Relaxed structures from a DFT study of Os on Cu's site at the 1/2⟨110⟩ 60° dislocation in Cu (Fm-3m)

They can include metastable forms and reference structures, such as a clean host or a free molecule. Learned potentials proposed many of the starting structures, and made any amorphous part.

The defect in the dipole's cell (Cu629Os), relaxed in PBEsol with the first 426 atoms held:
630
Lattice="38.3183 0 -0.6299 1.134 24.7042 0.6525 0 0 7.559" pbc="T T T"
Cu 18.339 0.992 -0.262
Cu 37.302 9.267 -0.253
Cu 22.832 0.849 -0.23
Cu 27.319 0.823 -0.156
Cu 19.851 2.97 -0.183
Cu 34.447 11.239 -0.177
Cu 31.819 0.883 -0.057
Cu 24.316 2.868 -0.147
Cu 28.772 2.868 -0.083
Cu 25.798 4.902 -0.086
Cu 21.376 4.965 -0.121
Cu 16.905 5.121 -0.135
Cu 22.924 6.986 -0.073
Cu 27.272 6.958 -0.053
Cu 31.613 7.018 -0.056
Cu 18.603 7.118 -0.092
Cu 35.933 7.139 -0.117
Cu 33.022 9.123 -0.106
Cu 30.176 11.139 -0.064
Cu 31.607 13.244 -0.091
Cu 33.232 2.956 -0.027
Cu 37.722 3.107 0.033
Cu 30.205 4.933 -0.049
Cu 34.618 5.036 -0.019
Cu 24.434 9.028 -0.037
Cu 28.729 9.04 -0.048
Cu 20.152 9.137 -0.045
Cu 25.911 11.092 -0.016
Cu 21.645 11.161 -0.004
Cu 23.115 13.19 0.03
Cu 27.36 13.18 -0.005
Cu 28.777 15.287 0.007
Cu 30.151 17.4 0.036
Cu 24.568 15.238 0.063
Cu 20.353 15.375 0.083
Cu 25.974 17.339 0.115
Cu 21.868 17.389 0.132
Cu 24.024 19.441 0.17
Cu 28.649 19.459 0.201
Cu 1.882 7.311 0.271
Cu 25.514 21.459 0.269
Cu 22.476 23.546 0.329
Cu 30.078 21.494 0.379
Cu 26.986 23.493 0.387
Cu 31.522 23.528 0.525
Cu 0.779 5.183 0.729
Cu 3.948 3.23 0.837
Cu 20.588 0.906 1.011
Cu 16.083 1.089 0.986
Cu 11.574 1.232 0.953
Cu 8.514 3.272 1.002
Cu 5.376 5.264 1.049
Cu 25.073 0.823 1.06
Cu 22.087 2.905 1.091
Cu 26.544 2.857 1.143
Cu 17.604 3.058 1.067
Cu 13.071 3.241 1.051
Cu 19.151 5.034 1.129
Cu 14.624 5.216 1.125
Cu 9.965 5.306 1.124
Cu 38.073 7.225 1.056
Cu 35.164 9.186 1.094
Cu 33.741 13.292 1.095
Cu 29.57 0.842 1.157
Cu 34.068 0.947 1.237
Cu 31.001 2.902 1.207
Cu 23.59 4.921 1.154
Cu 28.002 4.907 1.194
Cu 32.408 4.977 1.225
Cu 20.756 7.04 1.176
Cu 25.098 6.959 1.198
Cu 29.444 6.98 1.209
Cu 33.777 7.071 1.185
Cu 16.478 7.215 1.163
Cu 8.213 7.37 1.197
Cu 12.332 7.409 1.169
Cu 26.582 9.021 1.222
Cu 22.288 9.067 1.22
Cu 30.876 9.075 1.191
Cu 18.027 9.23 1.212
Cu 13.807 9.441 1.219
Cu 28.043 11.108 1.226
Cu 32.311 11.181 1.15
Cu 29.481 13.21 1.22
Cu 30.89 15.311 1.211
Cu 32.265 17.403 1.168
Cu 35.471 3.026 1.258
Cu 36.843 5.107 1.274
Cu 23.778 11.107 1.253
Cu 19.519 11.247 1.256
Cu 15.279 11.455 1.26
Cu 25.239 13.164 1.277
Cu 20.992 13.262 1.296
Cu 16.753 13.47 1.3
Cu 22.46 15.28 1.336
Cu 26.672 15.254 1.301
Cu 18.243 15.485 1.344
Cu 4.005 7.338 1.35
Cu 23.921 17.324 1.386
Cu 28.05 17.378 1.352
Cu 19.789 17.499 1.393
Cu 15.524 17.684 1.382
Cu 26.353 19.438 1.435
Cu 21.692 19.502 1.432
Cu 17.148 19.687 1.429
Cu 30.935 19.482 1.532
Cu 23.237 21.484 1.509
Cu 18.7 21.659 1.49
Cu 14.21 21.822 1.469
Cu 15.713 23.815 1.548
Cu 27.796 21.473 1.567
Cu 24.729 23.501 1.611
Cu 20.22 23.628 1.573
Cu 32.362 21.517 1.75
Cu 29.252 23.505 1.707
Cu 33.785 23.576 1.852
Cu 1.669 3.186 1.986
Cu 13.827 1.177 2.232
Cu 6.231 3.251 2.2
Cu 3.078 5.236 2.17
Cu 22.832 0.849 2.29
Cu 18.339 0.992 2.257
Cu 19.851 2.97 2.336
Cu 15.343 3.156 2.32
Cu 10.794 3.279 2.294
Cu 37.302 9.267 2.267
Cu 34.447 11.239 2.343
Cu 27.319 0.823 2.363
Cu 24.316 2.868 2.373
Cu 28.772 2.868 2.437
Cu 25.798 4.902 2.434
Cu 21.376 4.965 2.399
Cu 16.905 5.121 2.384
Cu 7.662 5.286 2.365
Cu 12.299 5.29 2.387
Cu 22.924 6.986 2.447
Cu 18.603 7.118 2.427
Cu 35.933 7.139 2.403
Cu 14.389 7.326 2.424
Cu 10.282 7.41 2.438
Cu 33.022 9.123 2.414
Cu 31.607 13.244 2.429
Cu 33.018 15.344 2.383
Cu 31.819 0.883 2.463
Cu 33.232 2.956 2.492
Cu 30.205 4.933 2.47
Cu 34.618 5.036 2.501
Cu 27.272 6.958 2.466
Cu 31.613 7.018 2.463
Cu 6.117 7.343 2.503
Cu 24.434 9.028 2.483
Cu 28.729 9.04 2.472
Cu 20.152 9.137 2.475
Cu 15.915 9.339 2.473
Cu 11.7 9.499 2.49
Cu 25.911 11.092 2.504
Cu 30.176 11.139 2.456
Cu 21.645 11.161 2.515
Cu 17.398 11.351 2.517
Cu 13.156 11.537 2.525
Cu 23.115 13.19 2.549
Cu 27.36 13.18 2.514
Cu 28.777 15.287 2.526
Cu 37.722 3.107 2.552
Cu 18.872 13.364 2.558
Cu 14.627 13.561 2.56
Cu 24.568 15.238 2.583
Cu 20.353 15.375 2.603
Cu 16.121 15.583 2.602
Cu 25.974 17.339 2.635
Cu 30.151 17.4 2.555
Cu 21.868 17.389 2.652
Cu 17.672 17.601 2.65
Cu 24.025 19.441 2.689
Cu 28.649 19.459 2.72
Cu 19.401 19.596 2.692
Cu 14.919 19.76 2.68
Cu 16.449 21.751 2.742
Cu 1.882 7.311 2.79
Cu 25.514 21.459 2.788
Cu 20.964 21.561 2.758
Cu 22.476 23.546 2.849
Cu 17.964 23.725 2.821
Cu 13.468 23.881 2.791
Cu 30.078 21.494 2.898
Cu 26.986 23.493 2.907
Cu 31.522 23.528 3.045
Cu 0.779 5.183 3.249
Cu 3.948 3.23 3.357
Cu 20.588 0.906 3.531
Cu 16.083 1.089 3.505
Cu 11.574 1.232 3.472
Cu 8.514 3.272 3.521
Cu 25.073 0.823 3.579
Cu 22.087 2.905 3.61
Cu 17.604 3.058 3.587
Cu 13.071 3.241 3.571
Cu 19.151 5.034 3.649
Cu 14.624 5.216 3.644
Cu 5.376 5.264 3.569
Cu 9.965 5.306 3.644
Cu 38.073 7.225 3.576
Cu 35.164 9.186 3.614
Cu 33.741 13.292 3.615
Cu 29.57 0.842 3.676
Cu 26.544 2.857 3.662
Cu 31.001 2.902 3.727
Cu 23.59 4.921 3.674
Cu 28.002 4.907 3.713
Cu 32.408 4.977 3.744
Cu 20.756 7.04 3.696
Cu 25.098 6.959 3.718
Cu 29.444 6.98 3.729
Cu 33.777 7.071 3.705
Cu 16.478 7.215 3.683
Cu 8.213 7.37 3.717
Cu 12.332 7.409 3.689
Cu 26.582 9.021 3.741
Cu 22.288 9.067 3.739
Cu 30.876 9.075 3.711
Cu 18.027 9.23 3.732
Cu 13.807 9.441 3.739
Cu 28.043 11.108 3.746
Cu 32.311 11.181 3.669
Cu 29.481 13.21 3.74
Cu 30.89 15.311 3.731
Cu 32.265 17.403 3.688
Cu 34.068 0.947 3.757
Cu 35.471 3.026 3.777
Cu 36.843 5.107 3.793
Cu 23.778 11.107 3.772
Cu 19.519 11.247 3.776
Cu 15.279 11.455 3.779
Cu 25.239 13.164 3.796
Cu 20.992 13.262 3.816
Cu 16.753 13.47 3.819
Cu 26.672 15.254 3.821
Cu 4.005 7.338 3.87
Cu 22.46 15.28 3.855
Cu 18.243 15.485 3.864
Cu 23.921 17.324 3.905
Cu 28.05 17.378 3.872
Cu 19.789 17.499 3.913
Cu 15.524 17.684 3.902
Cu 17.148 19.687 3.948
Cu 26.353 19.438 3.955
Cu 21.692 19.502 3.951
Cu 23.237 21.484 4.028
Cu 18.7 21.659 4.01
Cu 14.21 21.822 3.989
Cu 30.935 19.482 4.052
Cu 27.796 21.473 4.087
Cu 24.729 23.501 4.13
Cu 20.22 23.628 4.093
Cu 15.713 23.815 4.068
Cu 29.252 23.505 4.226
Cu 32.362 21.517 4.27
Cu 33.785 23.576 4.372
Cu 1.669 3.186 4.505
Cu 6.231 3.251 4.719
Cu 3.078 5.236 4.69
Cu 22.832 0.849 4.81
Cu 18.339 0.992 4.777
Cu 13.827 1.177 4.751
Cu 15.343 3.156 4.84
Cu 10.794 3.279 4.814
Cu 37.302 9.267 4.786
Cu 27.319 0.823 4.883
Cu 24.316 2.868 4.892
Cu 19.851 2.97 4.856
Cu 21.376 4.965 4.919
Cu 16.905 5.121 4.904
Cu 7.662 5.286 4.885
Cu 12.299 5.29 4.907
Cu 18.603 7.118 4.947
Cu 35.933 7.139 4.922
Cu 14.389 7.326 4.943
Cu 33.022 9.123 4.934
Cu 34.447 11.239 4.862
Cu 31.607 13.244 4.948
Cu 33.018 15.344 4.902
Cu 31.819 0.883 4.982
Cu 28.772 2.868 4.956
Cu 33.232 2.956 5.012
Cu 25.798 4.902 4.953
Cu 30.205 4.933 4.99
Cu 34.618 5.036 5.02
Cu 22.924 6.986 4.966
Cu 27.272 6.958 4.986
Cu 31.613 7.018 4.983
Cu 6.117 7.343 5.022
Cu 10.282 7.41 4.958
Cu 24.434 9.028 5.003
Cu 28.729 9.04 4.992
Cu 20.152 9.137 4.994
Cu 15.915 9.339 4.992
Cu 11.7 9.499 5.01
Cu 25.911 11.092 5.023
Cu 30.176 11.139 4.975
Cu 21.645 11.161 5.035
Cu 17.398 11.351 5.037
Cu 13.156 11.537 5.045
Cu 27.36 13.18 5.034
Cu 28.777 15.287 5.046
Cu 37.722 3.107 5.072
Cu 23.115 13.19 5.069
Cu 18.872 13.364 5.078
Cu 14.627 13.561 5.08
Cu 24.568 15.238 5.102
Cu 20.353 15.375 5.122
Cu 16.121 15.583 5.122
Cu 30.151 17.4 5.075
Cu 25.974 17.339 5.155
Cu 21.868 17.389 5.172
Cu 17.672 17.601 5.17
Cu 24.024 19.441 5.209
Cu 28.649 19.459 5.24
Cu 19.401 19.596 5.211
Cu 14.919 19.76 5.199
Cu 1.882 7.311 5.31
Cu 25.514 21.459 5.308
Cu 20.964 21.561 5.278
Cu 16.449 21.751 5.262
Cu 17.964 23.725 5.341
Cu 13.468 23.881 5.311
Cu 30.078 21.494 5.418
Cu 22.476 23.546 5.368
Cu 26.986 23.493 5.427
Cu 31.522 23.528 5.564
Cu 0.779 5.183 5.768
Cu 3.948 3.23 5.877
Cu 16.083 1.089 6.025
Cu 11.574 1.232 5.992
Cu 8.514 3.272 6.041
Cu 25.073 0.823 6.099
Cu 20.588 0.906 6.05
Cu 22.087 2.905 6.13
Cu 17.604 3.058 6.107
Cu 13.071 3.241 6.09
Cu 5.376 5.264 6.088
Cu 38.073 7.225 6.096
Cu 35.164 9.186 6.133
Cu 33.741 13.292 6.134
Cu 29.57 0.842 6.196
Cu 26.544 2.857 6.182
Cu 31.001 2.902 6.247
Cu 23.59 4.921 6.194
Cu 28.002 4.907 6.233
Cu 19.151 5.034 6.168
Cu 14.624 5.216 6.164
Cu 9.965 5.306 6.164
Cu 20.756 7.04 6.215
Cu 25.098 6.959 6.237
Cu 29.444 6.98 6.249
Cu 33.777 7.071 6.224
Cu 16.478 7.215 6.202
Cu 8.213 7.37 6.236
Cu 12.332 7.409 6.209
Cu 30.876 9.075 6.231
Cu 32.311 11.181 6.189
Cu 32.265 17.403 6.207
Cu 34.068 0.947 6.277
Cu 35.471 3.026 6.297
Cu 32.408 4.977 6.264
Cu 36.843 5.107 6.313
Cu 26.582 9.021 6.261
Cu 22.288 9.067 6.259
Cu 18.027 9.23 6.251
Cu 13.807 9.441 6.258
Cu 23.778 11.107 6.292
Cu 28.043 11.108 6.265
Cu 19.519 11.247 6.296
Cu 15.279 11.455 6.299
Cu 25.239 13.164 6.316
Cu 29.481 13.21 6.259
Cu 20.992 13.262 6.335
Cu 16.753 13.47 6.339
Cu 26.672 15.254 6.34
Cu 30.89 15.311 6.251
Cu 4.005 7.338 6.389
Cu 22.46 15.28 6.375
Cu 18.243 15.485 6.384
Cu 23.921 17.324 6.425
Cu 28.05 17.378 6.392
Cu 19.789 17.499 6.433
Cu 15.524 17.684 6.422
Cu 26.353 19.438 6.475
Cu 21.692 19.502 6.471
Cu 17.148 19.687 6.468
Cu 23.237 21.484 6.548
Cu 18.7 21.659 6.53
Cu 14.21 21.822 6.509
Cu 30.935 19.482 6.572
Cu 27.796 21.473 6.606
Cu 24.729 23.501 6.65
Cu 20.22 23.628 6.614
Cu 15.713 23.815 6.588
Cu 29.252 23.505 6.746
Cu 32.362 21.517 6.789
Cu 33.785 23.576 6.892
Cu 1.669 3.186 7.025
Cu 6.231 3.251 7.239
Cu 3.078 5.236 7.209
Cu 13.827 1.177 7.271
Cu 10.794 3.279 7.334
Cu 15.343 3.156 7.359
Cu 7.662 5.286 7.405
Cu 12.299 5.29 7.426
Cu 33.018 15.344 7.422
Cu 6.117 7.343 7.542
Cu 14.389 7.326 7.463
Cu 10.282 7.41 7.478
Cu 15.915 9.339 7.512
Cu 11.7 9.499 7.53
Cu 17.398 11.351 7.556
Cu 13.156 11.537 7.565
Cu 18.872 13.364 7.599
Cu 14.627 13.561 7.599
Cu 16.121 15.583 7.641
Cu 17.672 17.601 7.689
Cu 19.401 19.596 7.732
Cu 14.919 19.76 7.72
Cu 20.964 21.561 7.798
Cu 16.449 21.751 7.781
Cu 13.468 23.881 7.83
Cu 17.964 23.725 7.86
Cu 36.32 1.028 0.006
Cu 33.237 19.515 0.436
Cu 34.637 21.572 0.59
Cu 36.043 23.651 0.635
Cu 2.518 1.181 0.717
Cu 37.769 19.652 0.663
Cu 39.144 21.736 0.674
Cu 36.514 17.537 0.843
Cu 7.054 1.239 0.868
Cu 38.009 13.444 0.907
Cu 36.582 11.314 0.997
Cu 35.153 15.407 1.002
Cu 9.596 9.492 1.25
Cu 5.38 9.431 1.328
Cu 6.792 11.532 1.327
Cu 11.032 11.574 1.277
Cu 8.232 13.636 1.326
Cu 12.497 13.624 1.303
Cu 5.412 15.648 1.347
Cu 9.7 15.719 1.335
Cu 13.989 15.658 1.338
Cu 6.868 17.766 1.336
Cu 3.872 19.795 1.324
Cu 2.232 23.814 1.325
Cu 2.533 11.459 1.441
Cu 3.965 13.56 1.392
Cu 1.103 15.568 1.443
Cu 2.473 17.685 1.351
Cu 11.192 17.779 1.361
Cu 8.299 19.84 1.367
Cu 12.706 19.812 1.405
Cu 5.295 21.857 1.354
Cu 9.755 21.884 1.423
Cu 6.733 23.907 1.413
Cu 1.119 9.351 1.523
Cu 11.227 23.914 1.506
Cu 0.259 1.11 1.929
Cu 35.524 19.576 1.855
Cu 36.897 21.654 1.903
Cu 38.297 23.736 1.925
Cu 38.653 17.619 2.028
Cu 4.785 1.22 2.053
Cu 9.32 1.251 2.181
Cu 38.715 11.394 2.161
Cu 37.284 15.491 2.155
Cu 34.389 17.446 2.241
Cu 35.876 13.361 2.262
Cu 36.32 1.028 2.526
Cu 7.491 9.458 2.54
Cu 4.666 11.497 2.633
Cu 8.912 11.563 2.556
Cu 6.101 13.597 2.611
Cu 10.363 13.648 2.57
Cu 3.242 15.611 2.65
Cu 7.555 15.702 2.601
Cu 11.847 15.705 2.594
Os 4.671 17.732 2.609
Cu 13.361 17.744 2.632
Cu 9.024 17.786 2.612
Cu 1.664 19.727 2.578
Cu 6.104 19.837 2.612
Cu 10.502 19.839 2.649
Cu 3.061 21.809 2.588
Cu 7.531 21.885 2.649
Cu 4.482 23.876 2.623
Cu 3.255 9.404 2.668
Cu 1.826 13.512 2.715
Cu 11.982 21.867 2.711
Cu 8.987 23.924 2.726
Cu 33.236 19.514 2.956
Cu 34.636 21.572 3.109
Cu 2.518 1.181 3.239
Cu 37.769 19.652 3.182
Cu 39.144 21.736 3.193
Cu 36.042 23.651 3.154
Cu 7.054 1.239 3.388
Cu 38.01 13.445 3.427
Cu 36.515 17.537 3.362
Cu 36.582 11.313 3.517
Cu 35.153 15.407 3.524
Cu 9.596 9.491 3.769
Cu 6.792 11.532 3.846
Cu 11.032 11.574 3.796
Cu 8.232 13.636 3.845
Cu 12.497 13.624 3.822
Cu 2.232 23.814 3.845
Cu 5.38 9.432 3.85
Cu 3.964 13.56 3.915
Cu 5.409 15.65 3.888
Cu 9.699 15.72 3.854
Cu 13.989 15.658 3.858
Cu 2.478 17.685 3.894
Cu 6.869 17.766 3.879
Cu 11.192 17.778 3.881
Cu 3.872 19.798 3.864
Cu 8.299 19.841 3.89
Cu 12.706 19.812 3.927
Cu 5.297 21.858 3.877
Cu 9.756 21.885 3.943
Cu 6.733 23.907 3.934
Cu 1.119 9.35 4.044
Cu 2.533 11.458 3.962
Cu 1.103 15.568 3.966
Cu 11.228 23.915 4.026
Cu 0.258 1.113 4.447
Cu 35.526 19.575 4.374
Cu 36.896 21.655 4.422
Cu 38.298 23.735 4.445
Cu 4.785 1.219 4.572
Cu 38.652 17.621 4.551
Cu 9.317 1.247 4.701
Cu 38.717 11.398 4.68
Cu 37.287 15.493 4.676
Cu 35.876 13.362 4.781
Cu 34.386 17.446 4.758
Cu 36.321 1.027 5.046
Cu 7.492 9.457 5.059
Cu 8.912 11.565 5.075
Cu 6.103 13.597 5.133
Cu 10.365 13.647 5.089
Cu 7.557 15.7 5.123
Cu 11.845 15.705 5.113
Cu 4.67 17.731 5.148
Cu 9.025 17.784 5.135
Cu 1.663 19.727 5.101
Cu 6.088 19.817 5.134
Cu 3.059 21.809 5.111
Cu 4.482 23.872 5.143
Cu 3.256 9.404 5.188
Cu 4.666 11.501 5.154
Cu 1.829 13.519 5.234
Cu 3.253 15.628 5.174
Cu 13.363 17.744 5.15
Cu 10.498 19.837 5.17
Cu 7.523 21.875 5.169
Cu 11.981 21.867 5.23
Cu 8.981 23.918 5.246
Cu 33.24 19.514 5.476
Cu 34.637 21.572 5.629
Cu 37.764 19.654 5.701
Cu 39.141 21.737 5.714
Cu 36.042 23.652 5.675
Cu 2.518 1.179 5.757
Cu 7.054 1.24 5.908
Cu 38.011 13.445 5.947
Cu 36.507 17.538 5.88
Cu 36.582 11.313 6.036
Cu 35.153 15.407 6.043
Cu 9.595 9.493 6.289
Cu 11.033 11.573 6.316
Cu 12.497 13.623 6.342
Cu 5.38 9.431 6.369
Cu 6.795 11.527 6.366
Cu 3.967 13.57 6.432
Cu 8.235 13.633 6.364
Cu 5.407 15.667 6.397
Cu 9.701 15.718 6.373
Cu 13.987 15.659 6.378
Cu 2.494 17.686 6.402
Cu 6.847 17.763 6.387
Cu 11.199 17.778 6.401
Cu 3.876 19.78 6.373
Cu 8.289 19.834 6.408
Cu 12.705 19.812 6.446
Cu 5.292 21.848 6.396
Cu 2.228 23.82 6.364
Cu 2.533 11.461 6.481
Cu 1.109 15.574 6.484
Cu 9.753 21.883 6.462
Cu 6.732 23.905 6.453
Cu 11.227 23.914 6.546
Cu 1.119 9.351 6.563
Cu 35.526 19.576 6.896
Cu 36.896 21.655 6.943
Cu 0.258 1.113 6.97
Cu 38.298 23.735 6.966
Cu 4.784 1.219 7.092
Cu 38.648 17.62 7.063
Cu 9.317 1.247 7.22
Cu 38.717 11.397 7.2
Cu 37.287 15.493 7.193
Cu 35.876 13.362 7.3
Cu 34.387 17.447 7.281
Cu 7.492 9.456 7.58
Cu 8.911 11.565 7.596
Cu 6.104 13.597 7.647
Cu 10.365 13.647 7.61
Cu 7.558 15.699 7.638
Cu 11.845 15.705 7.634
Cu 4.669 17.73 7.629
Cu 9.025 17.783 7.647
Cu 1.663 19.725 7.615
Cu 6.086 19.816 7.646
Cu 3.059 21.808 7.625
Cu 3.255 9.405 7.708
Cu 4.666 11.502 7.671
Cu 3.253 15.629 7.686
Cu 13.363 17.744 7.673
Cu 10.497 19.837 7.686
Cu 7.523 21.875 7.689
Cu 4.481 23.872 7.662
Cu 1.829 13.519 7.755
Cu 11.981 21.866 7.75
Cu 8.981 23.918 7.765

The defect in the perfect supercell (Cu242Os), relaxed in PBEsol with the first 39 atoms held:
243
Lattice="19.6389 0 1.2598 10.9105 18.5157 1.2598 0 0 7.559" pbc="T T T"
Cu 6.546 6.172 1.26
Cu 8.001 8.229 1.26
Cu 7.274 4.115 2.52
Cu 8.728 6.172 2.52
Cu 5.819 8.229 2.52
Cu 10.183 8.229 2.52
Cu 16.002 10.287 2.52
Cu 20.366 10.287 2.52
Cu 17.457 12.344 2.52
Cu 18.912 14.401 2.52
Cu 6.546 6.172 3.78
Cu 8.001 8.229 3.78
Cu 18.184 10.287 3.78
Cu 22.548 10.287 3.78
Cu 19.639 12.344 3.78
Cu 7.274 4.115 5.039
Cu 8.728 6.172 5.039
Cu 5.819 8.229 5.039
Cu 10.183 8.229 5.039
Cu 16.002 10.287 5.039
Cu 20.366 10.287 5.039
Cu 17.457 12.344 5.039
Cu 18.912 14.401 5.039
Cu 6.546 6.172 6.299
Cu 8.001 8.229 6.299
Cu 18.184 10.287 6.299
Cu 22.548 10.287 6.299
Cu 19.639 12.344 6.299
Cu 7.274 4.115 7.559
Cu 8.728 6.172 7.559
Cu 5.819 8.229 7.559
Cu 10.183 8.229 7.559
Cu 16.002 10.287 7.559
Cu 20.366 10.287 7.559
Cu 17.457 12.344 7.559
Cu 18.912 14.401 7.559
Cu 18.184 10.287 8.819
Cu 22.548 10.287 8.819
Cu 19.639 12.344 8.819
Cu 0.025 -0.001 0.01
Cu 2.193 0 1.262
Cu 6.55 0 1.258
Cu 10.907 0 1.259
Cu 15.248 0 1.27
Cu 3.642 2.058 1.26
Cu 8.002 2.057 1.26
Cu 12.363 2.057 1.258
Cu 16.721 2.082 1.271
Cu 5.093 4.115 1.26
Cu 9.456 4.114 1.259
Cu 13.818 4.115 1.259
Cu 10.91 6.172 1.259
Cu 15.272 6.176 1.26
Cu 12.365 8.229 1.259
Cu 9.456 10.284 1.26
Cu 13.82 10.287 1.26
Cu 10.912 12.339 1.26
Cu 12.367 14.4 1.26
Cu 4.375 0 2.519
Cu 8.726 0 2.518
Cu 13.081 0.001 2.523
Cu 17.457 0 2.538
Cu 1.458 2.055 2.519
Cu 5.821 2.057 2.52
Cu 10.184 2.057 2.519
Cu 14.538 2.062 2.522
Cu 18.914 2.059 2.523
Cu 2.911 4.114 2.519
Cu 11.636 4.115 2.519
Cu 15.997 4.123 2.523
Cu 20.366 4.114 2.519
Cu 4.364 6.172 2.52
Cu 13.091 6.172 2.519
Cu 17.455 6.176 2.521
Cu 21.82 6.171 2.519
Cu 14.546 8.233 2.52
Cu 18.911 8.23 2.52
Cu 23.275 8.229 2.52
Cu 7.274 10.285 2.52
Cu 11.64 10.283 2.519
Cu 24.73 10.285 2.521
Cu 8.73 12.34 2.521
Cu 13.094 12.344 2.519
Cu 21.82 12.345 2.52
Cu 26.185 12.34 2.521
Cu 10.189 14.393 2.524
Cu 14.55 14.4 2.519
Cu 23.272 14.401 2.52
Cu 27.638 14.391 2.522
Cu 29.101 16.433 2.53
Cu 11.646 16.454 2.522
Cu 16.004 16.459 2.52
Cu 20.363 16.459 2.522
Cu 24.722 16.455 2.521
Cu 2.195 -0.001 3.775
Cu 6.55 0 3.78
Cu 10.901 0 3.78
Cu 15.267 0.002 3.779
Cu 3.64 2.058 3.778
Cu 8.004 2.057 3.778
Cu 12.361 2.058 3.78
Cu 16.725 2.062 3.779
Cu 5.094 4.114 3.779
Cu 9.454 4.116 3.779
Cu 13.816 4.118 3.779
Cu 18.181 4.116 3.779
Cu 10.909 6.172 3.78
Cu 15.271 6.18 3.779
Cu 19.639 6.174 3.78
Cu 12.366 8.227 3.779
Cu 16.729 8.232 3.779
Cu 21.094 8.231 3.78
Cu 9.456 10.284 3.779
Cu 13.819 10.289 3.779
Cu 10.914 12.336 3.78
Cu 15.276 12.345 3.779
Cu 24.004 12.346 3.78
Cu 12.37 14.398 3.78
Cu 16.731 14.4 3.78
Cu 21.092 14.402 3.78
Cu 25.457 14.403 3.78
Cu 13.825 16.458 3.778
Cu 18.181 16.459 3.781
Cu 22.546 16.459 3.78
Cu 26.911 16.457 3.784
Cu 10.919 18.514 3.779
Cu 0.028 0 5.027
Cu 4.369 0 5.039
Cu 8.726 0 5.04
Cu 13.082 0 5.036
Cu 17.457 0 5.019
Cu 1.464 2.06 5.037
Cu 5.823 2.057 5.037
Cu 10.182 2.057 5.039
Cu 14.54 2.062 5.036
Cu 18.914 2.059 5.033
Cu 2.913 4.115 5.039
Cu 11.636 4.116 5.039
Cu 15.997 4.123 5.034
Cu 20.367 4.113 5.039
Cu 4.365 6.172 5.039
Cu 13.092 6.172 5.039
Cu 17.456 6.176 5.038
Cu 21.82 6.17 5.039
Cu 14.546 8.233 5.039
Cu 18.911 8.23 5.039
Cu 23.274 8.227 5.04
Cu 7.274 10.286 5.039
Cu 11.639 10.283 5.039
Cu 24.729 10.284 5.039
Cu 8.73 12.34 5.038
Cu 13.094 12.344 5.04
Cu 21.821 12.344 5.039
Cu 26.185 12.342 5.039
Cu 10.188 14.393 5.035
Cu 14.55 14.401 5.04
Cu 23.275 14.402 5.04
Cu 27.643 14.4 5.039
Cu 11.648 16.453 5.036
Cu 16.002 16.459 5.04
Cu 20.364 16.459 5.039
Cu 24.728 16.461 5.04
Cu 29.099 16.454 5.039
Cu 2.192 0.001 6.299
Cu 6.547 0 6.3
Cu 10.906 0.001 6.298
Cu 15.251 0.001 6.288
Cu 3.646 2.059 6.298
Cu 8.001 2.057 6.298
Cu 12.363 2.057 6.298
Cu 16.724 2.083 6.288
Cu 5.094 4.115 6.3
Cu 9.456 4.114 6.298
Cu 13.819 4.116 6.298
Cu 18.186 4.125 6.296
Cu 10.91 6.172 6.299
Cu 15.273 6.176 6.299
Cu 19.64 6.176 6.298
Cu 12.365 8.229 6.299
Cu 16.729 8.232 6.299
Cu 21.094 8.231 6.298
Cu 9.456 10.284 6.298
Cu 13.82 10.287 6.299
Cu 10.913 12.34 6.299
Cu 15.275 12.344 6.299
Cu 24.004 12.345 6.299
Cu 12.367 14.4 6.299
Cu 16.73 14.402 6.299
Cu 21.092 14.401 6.299
Cu 25.459 14.402 6.3
Cu 13.823 16.459 6.3
Cu 18.183 16.459 6.298
Cu 22.544 16.458 6.299
Cu 26.911 16.457 6.294
Cu 29.104 16.435 7.547
Cu 4.369 0 7.559
Cu 8.728 0 7.558
Cu 13.083 -0.001 7.558
Os 17.457 0 7.558
Cu 1.464 2.061 7.559
Cu 5.823 2.057 7.56
Cu 10.181 2.058 7.558
Cu 14.541 2.062 7.558
Cu 18.927 2.081 7.559
Cu 2.911 4.116 7.559
Cu 11.637 4.114 7.559
Cu 15.999 4.125 7.558
Cu 20.373 4.123 7.558
Cu 4.365 6.172 7.559
Cu 13.091 6.173 7.558
Cu 17.457 6.18 7.559
Cu 21.824 6.177 7.559
Cu 14.547 8.231 7.559
Cu 18.912 8.232 7.559
Cu 23.277 8.232 7.559
Cu 7.273 10.284 7.559
Cu 11.638 10.285 7.559
Cu 24.732 10.287 7.559
Cu 8.729 12.336 7.559
Cu 13.094 12.343 7.559
Cu 21.82 12.344 7.559
Cu 26.186 12.342 7.559
Cu 10.187 14.39 7.559
Cu 14.549 14.402 7.559
Cu 23.275 14.4 7.559
Cu 27.64 14.392 7.557
Cu 11.645 16.453 7.559
Cu 16.005 16.458 7.559
Cu 20.362 16.459 7.558
Cu 24.722 16.455 7.558
Cu 18.184 4.124 8.82
Cu 19.639 6.175 8.819
Cu 16.729 8.232 8.82
Cu 21.093 8.23 8.819
Cu 15.276 12.344 8.819
Cu 24 12.339 8.819
Cu 16.73 14.402 8.82
Cu 21.092 14.401 8.818
Cu 25.452 14.393 8.82
Cu 26.898 16.436 8.818
Cu 13.823 16.459 8.819
Cu 18.185 16.459 8.819
Cu 22.54 16.457 8.819
